Calculated properties

Crystal  Symmetry  Theory  Magnetic moment [μB per atom]
inverse spinel magnesium indium sulfide  Imma, #74  HSE06 hybrid DFT  0.00
NaUVO6  Cmcm  r2SCAN+rVV10  0.00